Q: What does AM05 give for C1 Nb1 Ta1 (Pmc2_1) (remark: doubtful: it includes the strain energy of another functional's geometry)?
A: The energy of mixing from Nb2C and Ta2C in the Pnma structure is -0.388 meV/atom.